Calculated properties

## 1T-HfSe2 in P-3m1
rev-vdW-DF2 results
conduction-band effective mass: 0.42 m0

## Ga5AlP3As3 in Pmm2, +1% uniaxial strain along [001]
PBEsol results
remark: doubtful
conduction-band effective mass: 0.16 m0

## SbSI in Pnma, +2.25% uniaxial strain along [001], other dimensions held
LDA results
conduction-band effective mass: 0.30 m0

## BaAl2B2O7 in R32, +3% biaxial strain in the (0001) plane
PBEsol results
conduction-band effective mass: 0.53 m0

## ordered Ga0.25Al0.75As in Cm
PBE results
conduction-band effective mass: 0.13 m0

## Mg3AsH3 in Pm-3m
LDA results
conduction-band effective mass: 0.24 m0

## Sr2LaNbO6 in I4/m
PBEsol results
conduction-band effective mass: 0.84 m0

## monoclinic HfO2 in P21/c, +1% biaxial strain in the (010) plane
LDA results
conduction-band effective mass: 1.54 m0

## ordered Sn0.75Ge0.25O in Cm, at 4 GPa
rev-vdW-DF2 results
conduction-band effective mass: 0.28 m0

## ordered SnS1.75Se0.25 in R3m
PBEsol results
conduction-band effective mass: 0.38 m0

## BiSbAs2O10 in P-1
LAK results
conduction-band effective mass: 0.63 m0

## ordered Hf0.75Zr0.25O2 in Cmmm, at 5 GPa
PBEsol results
remark: doubtful
conduction-band effective mass: 0.86 m0

## α-Si3N4 in P31c, -1.5% uniaxial strain along [0001], other dimensions held
PBEsol results
conduction-band effective mass: 0.67 m0
observed: Si3N4 (amorphous): electron mass = 0.5 m_e (film, approximate value)

## Si2GeO6 in C2, -0.75% uniaxial strain along [100]
GLLB-SC results
conduction-band effective mass: 0.59 m0

## NaSb2NbO6 in P4mm, at 1 GPa
r²SCAN+rVV10 results
conduction-band effective mass: 0.57 m0

## ordered Ge0.375Si0.625 in Cm, +0.75% uniaxial strain along [100]
PBEsol results
conduction-band effective mass: 0.26 m0

## Sb2CO5 in Imm2, at 3 GPa
LDA results
conduction-band effective mass: 0.54 m0

## SrAl2B2Se7 in R32
PBEsol results
conduction-band effective mass: 0.75 m0

## MgCdSnGeO6 in R3, +3% biaxial strain in the (0001) plane
vdW-DF-cx results
conduction-band effective mass: 0.19 m0

## MgO, +3% uniaxial strain along [111]
PBEsol+D3(BJ) results
conduction-band effective mass: 0.33 m0

## Ag2TaNbO6 in R-3, +1% uniaxial strain along [0001]
PBEsol results
conduction-band effective mass: 0.44 m0

## Ge4SSe2Te in Pm, +2% biaxial strain in the (001) plane
rev-vdW-DF2 results
conduction-band effective mass: 0.22 m0

## TiPI in P3m1
PBE+D3(BJ) results
conduction-band effective mass: 0.78 m0

## Hg2Zn3S4Se in Imm2, +4.5% shear strain between [100] and [010]
PBE results
conduction-band effective mass: 0.06 m0